DFT results

compound	space group	case	method	result
impurity atom of sulfur in the Al$_{40}$Ga$_8$N$_{48}$ lattice	-	-	VASP (PBEsol, Makov-Payne)	depth of E(+/−) -0.374 eV; effective correlation energy U_eff 0.854 eV
Ho2MgNi2	P4/mbm	-	r2SCAN	heat of formation -0.4 eV/atom
calcite-type aluminum orthoborate	-	-	r2SCAN	crystallographic density D$_x$ 3.60 g/cc; decomposition energy (negative if stable) 1 meV atom⁻¹; atomisation energy per atom 6.62 eV/atom
TlAcTe2	Fm-3m	(331) surface	r²SCAN+rVV10	E$_{surf}$ 0.5 J m⁻²